Computed values

| compound | symmetry | case | functional | result |
|---|---|---|---|---|
| Cd2TaN3 | C2/m | - | DFT-PBEsol | calculated smallest direct gap 1.203 eV |
| Sr2HfPtO6 | Fm-3m | at 5 GPa | DFT-HSE06 | calculated smallest direct gap 3.872 eV; median energy of the optical transitions 9.371 eV |
| Sc2Si4O11 | P-1 | +1.6% uniaxial strain along [100] | evGW@r2SCAN | calculated smallest direct gap 8.283 eV |
| BaSrZrTiO6 | F-43m | +4.5% uniaxial strain along [001] | PBEsol+U | calculated smallest direct gap 2.547 eV |